Calculated properties

## CF₃ on O-precovered Ir(111) (quarter monolayer, fcc hollows, 2×2 periodicity), molecular adsorption, coverage 0.98 nm⁻²
r2SCAN+rVV10 results
remark: a bond of the surface opens
shortest bond from adsorbate F to surface Ir: 2.34 Å
shortest bond from adsorbate C to surface O: 1.27 Å
largest C-F bond length change, adsorbed minus free molecule: 0.139 Å